Within DFT (r2SCAN), YCd2SrTe4 in P2/m is found to have a mean distance from the Cd site to its 6 nearest neighbours of 3.157 Å.
Within TASK, CsRbMgCrH6 in P3m1 (spins alternating (10-10) planes) is found to have a net magnetic moment of 0.00 μB per atom.
Within optB86b-vdW, Au5Os2Si in Pbam (remark: doubtful: it includes the strain energy of another functional's geometry) is found to have a formation energy of 0.31 eV per atom.
TiGeSe in P4/nmm was studied in DFT (r2SCAN), where its volume equals 17.1 Å³ per atom.
Within PBEsol+SOC, PtCu3RuTa in Cm (42% unlike-species pairs, Cm ordering) is found to have a theoretical band gap of 0.00 eV.
Within HISS, Sn3Cu2Ag2Pd5 in Imm2 is found to have a theoretical band gap of 0.00 eV.
ordered NiGe1.5Si0.5 in Aem2 (pressurized to 4.5 GPa) was studied in DFT (PBEsol), where its volume equals 13.8 Å³ per atom.
FeMnCs2C6N6 in Fm-3m was studied in SevenNet-0 (machine-learned potential), where its volume equals 16.0 Å³ per atom.
Within r²SCAN+rVV10, MoTiS2Te2 in P-6m2 (under biaxial strain of +0.75% in the (0001) plane) is found to have a density of states within about 0.2 eV of the Fermi level of 0.615 states/eV per atom, a spin polarisation near the Fermi level of 37.93 % and a largest spin moment on one atom of 0.167 μB.
LaPS in Pnma (uniaxial strain ε = +3% along [100]) was studied in DFT (PBEsol), where its volume equals 22.6 Å³ per atom.
Mo6WTa5 in Immm was studied in SevenNet-l3i5 (machine-learned potential), where its volume equals 16.8 Å³ per atom.
Within DFT (PBEsol), Cu4RuNb in F-43m (remark: without LO-TO splitting) is found to have a highest zone-center phonon frequency of 401 cm⁻¹.